Computed values

crystal, method, HR parameter S, difference dipole moment [D], ΔE (ground state → triplet) [eV]
"h-BN with C substituting for B at (0,0), (0,2) and (1,2) and for N at (-1,-1), (0,-1) and (0,1)", PBE, 2.41, 21.9, 1.18